Calculated properties

compound & symmetry & system & method & remark & energy of substitution [eV] \\
\hline
cubic perovskite BaFeO3 & - & cadmium incorporated on the iron sublattice, 1 in 7 & HSE06 & doubtful: it includes the strain energy of another functional's geometry & 2.46 \\
intermetallic MoRu2Ni2 & I4mm, no. 107 & tungsten incorporated on the molybdenum sublattice, 1 in 5 & HSE06 & - & 0.09 \\
TiAuAl & F-43m & Hg substituting for Al, 1 in 8 & LDA & doubtful: it includes the strain energy of another functional's geometry & 1.46 \\
MgIn2SnAs4 (magnesium indium tin arsenide) & I-42m, no. 121 & gallium incorporated on the magnesium sublattice, 1 in 4 & PET-MAD-S 1.6+D3(BJ) (machine-learned potential) & - & 0.60 \\
intermetallic La3Ir8In & Cm, no. 8 & silver incorporated on the iridium sublattice (site 2 of 4), 1 in 24 & PBEsol & - & 0.34 \\
La2PtSe (lanthanum platinum selenide) & R-3m, no. 166 & chlorine incorporated on the selenium sublattice, 1 in 7 & PBEsol & - & 0.13 \\
intermetallic La2Ag3Cu2 & C2/m, no. 12 & gold incorporated on the silver sublattice (11-fold site), 1 in 12 & r²SCAN+SOC & doubtful: it includes the strain energy of another functional's geometry & -0.89 \\
Ga2GeO5 & Pnnm & Se substituting for O (site 2 of 4), 1 in 20 & PBEsol & - & 3.76 \\